Calculated properties

| Formula | Method | Remark | Result |
|---|---|---|---|
| single Zn atom adsorbed on Cu(111) | r2SCAN+rVV10 | this method missed its lab check on barriers | hopping diffusion barrier in the easiest direction 0.055 eV |
| a single Zr adatom on Pd(111) | PBEsol | the same calculation in r2SCAN+rVV10 missed its lab check on barriers | hopping diffusion barrier in the easiest direction 0.139 eV |
| single Ge atom adsorbed on Al(111) | PBEsol | the same calculation in r2SCAN+rVV10 missed its lab check on barriers; the saddle is unconfirmed | hopping diffusion barrier in the easiest direction 0.037 eV |
| a single Ta adatom on diamond(111), with one H on each top C atom | HSE06//r2SCAN+rVV10 | the same calculation in r2SCAN+rVV10 missed its lab check on barriers | hopping diffusion barrier in the easiest direction 0.030 eV |
| a single W adatom on Au(111) under 3% of biaxial compression | r2SCAN+rVV10 | not checked against measurements; a lower site may have been missed; the adatom is metastable, as it's lower once it enters or rearranges the surface | hopping diffusion barrier in the easiest direction 0.064 eV; barrier for exchange with a surface atom 0.330 eV |